{"formula": "dried amorphous SiO2 surface with strained, exposed Si and a free OH density of 1.4 nm⁻²", "case": "C atom (bonded to 2 H, N and C; one of 4 alike) of intact adsorbed Hf(NEtMe)4, coverage 0.69 per nm²", "xc": "r²SCAN ΔSCF on r²SCAN+rVV10 geometries", "remark": "not checked against measurements; one small patch, and a learned potential made the glass; the surface is metastable, as it has a lower form; at best metastable, as a reacted form is lower", "core-level C 1s binding-energy shift (relative to C bonded to 2 H, N and C in gaseous Hf(NEtMe)4) [eV]": 0.18, "initial-state part of the C 1s shift (relative to C bonded to 2 H, N and C in gaseous Hf(NEtMe)4) [eV]": 0.90, "final-state (screening) part of the C 1s shift (relative to C bonded to 2 H, N and C in gaseous Hf(NEtMe)4) [eV]": -0.72}
{"formula": "clean Mo(110)", "case": "reaction Mo(PhEt)2 → C16H19Mo* + H* (by C-H scission; Mo(PhEt)2 = bis(ethylbenzene)molybdenum) at a full inhibitor layer of trimethoxy(propyl)silane (bound by Si(nPr)(OMe)3 → SiC5H13O2* + CH2O* + ½ H2; 2.0 per nm²), less one molecule per cell,, 1.54 nm² cell, gas at 10 Pa", "xc": "transition-state theory on optB88-vdW//r²SCAN+rVV10", "remark": "not checked against measurements; from a constrained structure, not a true saddle; with estimated vibrations", "log10 of the rate constant of the reaction from the adsorbed state in s⁻¹ (250 °C)": 12.7, "log10 of the reverse rate constant in s⁻¹ (250 °C)": 2.0, "log10 of the reaction probability per collision (250 °C)": 0.0}
{"formula": "the aqueous cleavage of the Si-O bond of SiF-O at a corner of the cage Si4O6, whose other corners bear H (a cluster model of SiO2) by acid hydrolysis with H3O⁺", "case": "3 further explicit waters, etchant at 1 mol/L, an alternative to the lowest path found, associative path", "xc": "PBE0-D3(BJ)/SMD//B3LYP-D4", "remark": "this method missed its lab check; probably too high, as the hydronium must stay beside the bond", "Gibbs energy barrier at 25 °C (largest rise from the reactants or any minimum reached first) [kJ/mol]": 60.4}
{"formula": "low-density amorphous InGaZnO4 (5.24 g/cm³)", "case": "Ga atom (bonded to 5 O; 3.53 Å from the defect) at an O vacancy holding one H (charge -1; as H on metal; the missing O was bonded to 1 Ga and 2 Zn; nearest metals Zn at 1.3 Å, Zn at 1.6 Å, Ga at 1.7 Å, In at 3.1 Å and Zn at 3.5 Å)", "xc": "HSE06 on r²SCAN geometries", "remark": "such values missed their lab check; a learned potential made the glass; metals trap two of the electrons, and in HSE06 such forms are almost never as stable as charge +1", "quadrupole coupling C_Q of ⁷¹Ga [MHz]": -11.7}
{"formula": "bond-breaking step that turns adsorbed C2H5 into adsorbed C2H4 plus hydrogen adatom on Co/Si-terminated CoSi(100)", "xc": "rev-vdW-DF2", "remark": "not checked against measurements", "reaction energy (each species adsorbed separately) [eV]": 0.06}
{"formula": "phosphosilicate glass with one P to eight Si (modelled as Si32P4O74)", "case": "reaction Si-O + HF → Si-F + H-O of one molecule with one Si-O bond, at one 1.61 Å bond picked as typical, with the attacked Si bonded to 4 O, and the leaving O to 2 Si at an angle of 162° to the bond", "xc": "rev-vdW-DF2 on r²SCAN+rVV10 geometries", "remark": "the same calculation in r2SCAN+rVV10 missed its lab check on reaction energies; the glass is a bond-switching model", "reaction energy (from the free gas and the empty glass, negative if favourable) [eV]": -0.24}
{"formula": "cleavage of one N atom from adsorbed CH3NC(CH3)N to form CH3CNCH3* and N* on the Sc/Si termination of ScSi(010) (axes chosen so that c < a < b)", "xc": "rev-vdW-DF2", "remark": "not checked against measurements; the program warned about an electronic state", "reaction energy (each species adsorbed separately) [eV]": 0.62}
{"formula": "the gas-phase dissociation RuH2F → RuH2 + F", "xc": "CCSD(T)//ωB97X-D3(BJ)", "remark": "not checked against measurements; a species has a lower, rearranged form", "bond dissociation energy at 0 K [eV]": 4.16}
{"formula": "PF2 adsorbate on the Al/Ir-terminated IrAl(110) facet", "xc": "r²SCAN+rVV10//rev-vdW-DF2", "remark": "the same calculation in rev-vdW-DF2 missed its lab check", "formation energy (against HF(g), PH3(g) and H2(g)) [eV]": -3.25}
{"formula": "Cl on O's site in amorphous In-Ga-Zn oxide (In:Ga:Zn = 1:1:2)", "case": "mean over sites, Fermi level at the conduction band minimum, against ½Cl2 and ½O2", "xc": "hybrid DFT (HSE06)", "remark": "a learned potential made the glass; not checked against measurements", "formation energy (charge +1) [eV]": 1.67}
{"formula": "gas-phase ion-pair dissociation e⁻ + GeH3(NH2) → GeH2(NH2)⁺ + H⁻ + e⁻", "xc": "PBE0-D3(BJ)//ωB97X-D3(BJ)", "remark": "not checked against measurements", "thermochemical threshold energy at 0 K [eV]": 9.59}
{"formula": "Se adatom on free-standing monolayer 2H-MoSe2", "xc": "r²SCAN+rVV10", "remark": "the carrier is lower when delocalised; such values missed their lab check", "transition level above valence band (0/-1) [eV]": 1.92, "transition level below conduction band (0/-1) [eV]": -0.35, "transition level relative to the vacuum level (0/-1) [eV]": -3.66}
{"formula": "bare Cu(111) as against amorphous SiO2 with 4.1 × 10¹⁴ OH/cm²", "case": "initial uptake of HfCl4 after the inhibitor 1-octanethiol (100 Pa; a full layer wherever it stays), precursor at 10 Pa", "xc": "transition-state theory on optB88-vdW//r²SCAN+rVV10 (no better than guessing on published processes)", "remark": "r2SCAN+rVV10 missed its lab check on sticking probabilities; first steps on ideal surfaces, not a film's selectivity; one patch of a glass that a learned potential made; the slab has a lower form; this approach missed its lab check on selectivity; uptake on Cu(111) is rough", "log10 of the uptake rate on Cu(111) over that on SiO2 (150 °C)": -44.1, "log10 of the uptake rate on Cu(111) over that on SiO2 (250 °C)": -36.4}
{"formula": "glassy Nb2O5", "case": "one He atom", "xc": "r²SCAN+rVV10", "remark": "not checked against measurements; a learned potential made the glass", "barrier to permeation (highest point of the easiest path through the glass, relative to the free gas, median over 5 cells) [eV]": 0.53, "barrier to permeation with zero-point energy (highest point of the easiest path through the glass, relative to the free gas, median over 5 cells) [eV]": 0.59, "barrier to diffusion (highest point of the easiest path through the glass, relative to the lowest site, median over 5 cells) [eV]": 0.57, "barrier to diffusion with zero-point energy (highest point of the easiest path through the glass, relative to the lowest site, median over 5 cells) [eV]": 0.60}
{"formula": "a-HfO2 slab with 6.7 surface OH per nm²", "case": "reaction O-H* + Hf(NMe2)4 → O-Hf(NMe2)3* + HNMe2 (Hf(NMe2)4 = tetrakis(dimethylamido)hafnium) at a full inhibitor layer of butylamine (bound by BuNH2 + OH* → C4H10N* + H2O; 4.2 per nm²), 1.19 nm² cell, gas at 10 Pa", "xc": "transition-state theory on rev-vdW-DF2//r²SCAN+rVV10", "remark": "not checked against measurements; a surface atom is drawn up, over an unknown barrier; an unconfirmed saddle; one patch of a glass that a learned potential made; with estimated vibrations", "log10 of the net rate per site in s⁻¹, ignoring competing reactions (150 °C)": -28.8, "log10 of the net rate per site in s⁻¹, ignoring competing reactions (250 °C)": -24.4, "log10 of the net rate per site in s⁻¹, ignoring competing reactions (350 °C)": -21.3}
{"formula": "the gas-phase ion-pair formation e⁻ + Te(tBu)F → Te(tBu)⁺ + F⁻ + e⁻", "xc": "PBE0-D3(BJ)//ωB97X-D3(BJ)", "remark": "not checked against measurements", "thermochemical threshold energy at 0 K [eV]": 8.19}
{"formula": "reaction 3 Rh(acac)(CO)2(g) + 4 SiH3CH3(g) → Rh3Si4(s) + 3 CH3CCH(g) + 3 CH2CO(g) + 9 CO(g) + 12 H2(g) + CH3(g)", "case": "acac: acetylacetonate", "xc": "RPBE//rev-vdW-DF2", "remark": "this method missed its lab check, putting depositions too far uphill", "electronic reaction energy [eV]": 16.27, "reaction free energy with each gas at 1 bar (200 °C) [eV]": 0.05, "reaction free energy with each gas at 1 bar (300 °C) [eV]": -2.80, "reaction free energy with each gas at 1 bar (400 °C) [eV]": -5.66}
{"formula": "Al adatom on free-standing monolayer 2H-MoS2", "xc": "dielectric-dependent range-separated hybrid r²SCAN", "remark": "depends on the cell's size; such values missed their lab check", "transition level above valence band (+1/0) [eV]": 1.97, "transition level below conduction band (+1/0) [eV]": 0.78, "transition level relative to the vacuum level (+1/0) [eV]": -4.69}
{"formula": "CHCCHCCHCO adsorbed on Ru(0001)", "xc": "RPBE//rev-vdW-DF2", "remark": "the same calculation in rev-vdW-DF2 missed its lab check", "formation energy (against CH4(g), H2O(g) and H2(g)) [eV]": 7.91}
{"formula": "diamond cubic Si", "sg": "Fd-3m", "case": "H migration by the interstitial mechanism, path: the lowest for long-range travel, charge -1", "xc": "hybrid DFT (HSE06)", "remark": "the same calculation in r2SCAN missed its lab check", "migration volume (positive if pressure raises the barrier) [Å³]": -0.6, "slope of the migration barrier with tensile biaxial strain in the (001) plane [meV/%]": 5, "slope of the migration barrier with tensile strain under uniaxial stress along [110] (minimum over orientations) [meV/%]": -28, "slope of the migration barrier with tensile strain under uniaxial stress along [110] (maximum over orientations) [meV/%]": 33}
{"formula": "clean Cu(111)", "case": "ordered monolayer of the phosphonic acid C8H19O3P (R-PO(OH)2 → RPO3H* + ½ H2, R = octyl)", "xc": "r²SCAN+rVV10 on rev-vdW-DF2 geometries", "remark": "not checked against measurements; a small difference, which magnifies errors", "reaction energy per added molecule (on going from 3.64 to 4.55 per nm², negative if favourable) [eV]": -2.0, "reaction energy per added molecule (on going from 4.55 to 5.21 per nm², negative if favourable) [eV]": -2.2}
{"formula": "CH3C(CH2)CH3_ads → CH3C(CH)CH3_ads + H_ads on silicon-terminated TaSi2(10-12)", "xc": "r²SCAN+rVV10//rev-vdW-DF2", "remark": "the same calculation in rev-vdW-DF2 missed its lab check", "activation barrier from the adsorbed reactant [eV]": 0.83, "energy of the transition state relative to the gas-phase reactant [eV]": -0.29}
{"formula": "zinc-blende-type ZnO alloyed with Cd at a cation fraction of 16.7%", "case": "stress-free, one quasi-random Zn40Cd8O48 cell", "xc": "DFT (LDA)", "remark": "not checked against measurements", "energy relative to the wurtzite phase [meV per formula unit]": 13.9}
{"formula": "gaseous GeMeCl2⁻", "case": "singlet, anion of: dichloro(methyl)germanium", "xc": "ωB97X-D3(BJ)", "Ge-C distance [Å]": 2.011, "Ge-Cl distance (center to ligand) [Å]": 2.324, "smallest C-Ge-Cl angle [degrees]": 93, "largest C-Ge-Cl angle [degrees]": 94, "Cl-Ge-Cl angle [degrees]": 98}
{"formula": "N_O defect in a-In-Ga-O (In/Ga = 3/1)", "case": "at an O site originally bonded to Ga at 1.84 Å, Ga at 1.88 Å, In at 2.18 Å", "xc": "HISS", "remark": "a learned potential made the glass; not checked against measurements, and a related check on crystals missed; one site in one model", "reaction energy of filling the O vacancy (negative if favourable) (from ½N2, charge 0 when empty and -1 when filled, Fermi level at the conduction band minimum) [eV]": -0.48, "reaction energy of filling the O vacancy (negative if favourable) (from ½N2, charge +2 when empty and -1 when filled, Fermi level at the conduction band minimum) [eV]": -0.82}
{"formula": "Cu(cyclo[CCHCHCHCH]) adsorbed on Al-terminated θ-CuAl2(001)", "xc": "rev-vdW-DF2", "net Bader charge on the adsorbate [e]": -1.98, "work function change on adsorption (one adsorbate per 1.46 nm²) [eV]": -0.24, "highest harmonic wavenumber of the adsorbate [cm-1]": 3124}
{"formula": "gas-phase dissociative electron attachment e⁻ + CHCl=CHCl → CHClCH⁻ (as loosely held pieces) + Cl", "case": "parent molecule: (Z)-1,2-dichloroethylene", "xc": "r²SCAN-D4//ωB97X-D3(BJ)", "remark": "not checked against measurements", "thermochemical threshold energy at 0 K [eV]": 1.04}
{"formula": "strontium-doped Hf0.5Zr0.5O2 in the polar Pca2_1 phase, Sr on 6.25% of cation sites with compensating V_O on 3.12% of O sites", "case": "stress-free, one quasi-random Hf15Zr15Sr2O62 cell", "xc": "hybrid DFT (HSE06)", "remark": "not checked against measurements", "lattice constant a [Å]": 5.281, "lattice constant b [Å]": 5.055, "lattice constant c [Å]": 5.123}
{"formula": "gaseous TiCp2(OEt)2", "xc": "PBE0-D3(BJ)", "shortest Ti-C distance (centre to ligand) [Å]": 2.416, "longest Ti-C distance (centre to ligand) [Å]": 2.429, "Ti-O distance (centre to ligand) [Å]": 1.860, "intrinsic atomic orbital charge on the central Ti [e]": 1.38, "Bader charge on the central Ti [e]": 2.05}
{"formula": "a single Al adatom on TiN(111), with a full layer of O in the places of the next N", "case": "unreacted with the surface", "xc": "r²SCAN+rVV10", "remark": "this method missed its lab check; an idealized termination", "binding energy against the free atom (positive if bound) [eV]": 3.73}
{"formula": "gallium zinc oxide (amorphous, 1 Ga per 1 Zn)", "case": "O atom (bonded to 2 Ga and 1 Zn; 2.96 Å from the defect) (the lower in coupling of 2 such) at an O vacancy holding one H (charge +1; as H on metal; the missing O was bonded to 1 Ga and 3 Zn; nearest metals Zn at 1.7 Å, Zn at 1.8 Å, Zn at 2.6 Å, Ga at 3.2 Å and Ga at 3.2 Å)", "xc": "HSE06 on r²SCAN geometries", "remark": "such values missed their lab check; a learned potential made the glass; includes a lasting rearrangement of the glass; the sign means little, as η is near 1", "quadrupole coupling C_Q of ¹⁷O [MHz]": -5.37}
{"formula": "beta-Si3N4", "case": "complex formed by Hf replacing Si and Mg replacing Si (HfSi–MgSi), charge 0, C1 symmetry, local vibrational mode: the 3rd highest of 4, mostly of atoms other than the defect's Mg, in a phonon gap", "xc": "DFT (r2SCAN)", "remark": "its lab check passed, but had no case like this", "harmonic wavenumber [cm-1]": 789, "harmonic wavenumber (²⁶Mg in place of ²⁴Mg at the defect's Mg) [cm-1]": 787, "harmonic wavenumber (¹⁵N in place of ¹⁴N at an N 1.92 Å from the defect's Mg) [cm-1]": 771}